Simulation summary

1. CdSiP0.5As1.5 (I-42d, no. 122), substitutionally disordered alloy: r²SCAN mean Cd–As NN distance 2.64 Å, mean Cd–P NN distance 2.58 Å, mean Si–As NN distance 2.36 Å, mean Si–P NN distance 2.27 Å
2. Nb3Sn0.5Rh0.5 (Pm-3n, no. 223), substitutionally disordered alloy: r²SCAN mean Nb–Sn NN distance 2.95 Å, mean Nb–Rh NN distance 2.89 Å
3. Ta0.767Hf0.233C (Fm-3m, no. 225), substitutionally disordered alloy: r²SCAN mean Hf–C NN distance 2.27 Å, mean Ta–C NN distance 2.24 Å
4. LuCo0.25V0.75O3 (Pnma, no. 62), substitutionally disordered alloy: r2SCAN+U mean V–O NN distance 1.99 Å, mean Co–O NN distance 2.07 Å
5. GaAs0.756Sb0.244 (F-43m, no. 216), substitutionally disordered alloy: r2SCAN+rVV10 mean Ga–Sb NN distance 2.60 Å, mean Ga–As NN distance 2.46 Å
6. YAl0.25V0.75O3 (Pnma, no. 62), substitutionally disordered alloy: r2SCAN+U mean V–O NN distance 2.01 Å, mean Al–O NN distance 1.93 Å
7. CdTe0.375Se0.625 (P6_3mc, no. 186), substitutionally disordered alloy: r2SCAN+rVV10 mean Cd–Se NN distance 2.66 Å, mean Cd–Te NN distance 2.80 Å
8. Co2Mn0.5Ti0.5Sn (Fm-3m, no. 225), substitutionally disordered alloy: r²SCAN mean Co–Mn NN distance 2.61 Å, mean Co–Ti NN distance 2.59 Å
9. Bi2Te0.733Se2.267 (R-3m, no. 166), substitutionally disordered alloy: r2SCAN+rVV10 mean Bi–Te NN distance 3.12 Å, mean Bi–Se NN distance 2.98 Å
10. Nb3Sn0.75Rh0.25 (Pm-3n), random alloy: r²SCAN mean Nb–Sn NN distance 2.96 Å, mean Nb–Rh NN distance 2.90 Å
11. Mo0.375Al0.625N (P6_3mc, no. 186), substitutionally disordered alloy: r²SCAN mean Al–N NN distance 1.90 Å, mean Mo–N NN distance 2.08 Å
12. Cr0.278Nb0.722Si2 (P6_222, no. 180), substitutionally disordered alloy: r²SCAN mean Nb–Si NN distance 2.68 Å, mean Cr–Si NN distance 2.61 Å
13. Ag0.125Cu0.875AlS2 (I-42d, no. 122), substitutionally disordered alloy: r²SCAN mean Cu–S NN distance 2.31 Å, mean Ag–S NN distance 2.50 Å
14. Cu0.9Ag0.1GaO2 (R-3m, no. 166), substitutionally disordered alloy: r²SCAN mean Ag–O NN distance 2.04 Å, mean Cu–O NN distance 1.86 Å
15. Sc0.75Mn0.25Pd (Pm-3m, no. 221), substitutionally disordered alloy: r²SCAN mean Mn–Pd NN distance 2.82 Å, mean Sc–Pd NN distance 2.81 Å
16. Y0.25Sn0.75MgCu4 (F-43m), random alloy: r²SCAN mean Y–Mg NN distance 3.14 Å, mean Y–Cu NN distance 2.94 Å, mean Sn–Mg NN distance 3.02 Å, mean Sn–Cu NN distance 2.92 Å
17. Cu2Zn0.75Mg0.25SiS4 (Pmn2_1, no. 31), substitutionally disordered alloy: r²SCAN mean Zn–S NN distance 2.35 Å, mean Mg–S NN distance 2.44 Å
18. Zr0.25Nb0.75B2 (P6/mmm, no. 191), substitutionally disordered alloy: r²SCAN mean Nb–B NN distance 2.46 Å, mean Zr–B NN distance 2.48 Å
19. CaFe3CuAl8 (I4/mmm), random alloy: r²SCAN average Fe–Fe nearest-neighbor distance 2.50 Å, mean Fe–Cu NN distance 2.56 Å, mean Fe–Al NN distance 2.59 Å, average Cu–Cu nearest-neighbor distance 2.52 Å, mean Cu–Al NN distance 2.62 Å
20. Co2MnGe0.25Sn0.75 (Fm-3m), random alloy: r²SCAN mean Co–Ge NN distance 2.48 Å, mean Co–Sn NN distance 2.57 Å
21. SrMo0.75W0.25O4 (I4_1/a, no. 88), substitutionally disordered alloy: r²SCAN mean W–O NN distance 1.79 Å, mean Mo–O NN distance 1.77 Å
22. InP0.75V0.25O4 (Cmcm, no. 63), substitutionally disordered alloy: r²SCAN mean V–O NN distance 1.71 Å, mean P–O NN distance 1.54 Å
23. CdSe0.75S0.25 (P6_3mc, no. 186), substitutionally disordered alloy: r2SCAN+rVV10 mean Cd–S NN distance 2.55 Å, mean Cd–Se NN distance 2.64 Å
24. RuHf0.267Al0.733 (Pm-3m, no. 221), substitutionally disordered alloy: r²SCAN mean Ru–Al NN distance 2.63 Å, mean Ru–Hf NN distance 2.69 Å
25. Zr0.5Ti0.5Si2 (Cmcm, no. 63), substitutionally disordered alloy: r²SCAN mean Ti–Si NN distance 2.72 Å, mean Zr–Si NN distance 2.77 Å
26. Sc1.792In0.208O3 (Ia-3, no. 206), substitutionally disordered alloy: r²SCAN mean In–O NN distance 2.17 Å, mean Sc–O NN distance 2.12 Å
27. CaAl0.75Lu1.25O4 (Pnma, no. 62), substitutionally disordered alloy: r²SCAN mean Lu–O NN distance 2.21 Å, mean Al–O NN distance 2.02 Å
28. BiAl0.375Fe0.625O3 (R3c, no. 161), substitutionally disordered alloy: r2SCAN+U mean Fe–O NN distance 2.03 Å, mean Al–O NN distance 1.95 Å
29. Zn0.125Mg0.875V2O4 (I41/a), random alloy: r2SCAN+U mean Zn–O NN distance 1.97 Å, mean Mg–O NN distance 1.97 Å
30. Ni0.875Sn0.125O (Fm-3m), random alloy: r2SCAN+U mean Ni–O NN distance 2.13 Å, mean Sn–O NN distance 2.36 Å
31. Ca0.246Ba0.754O (Fm-3m, no. 225), substitutionally disordered alloy: r²SCAN mean Ba–O NN distance 2.74 Å, mean Ca–O NN distance 2.56 Å
32. B0.25Al0.75N (P6_3mc, no. 186), substitutionally disordered alloy: r²SCAN mean Al–N NN distance 1.88 Å, mean B–N NN distance 1.68 Å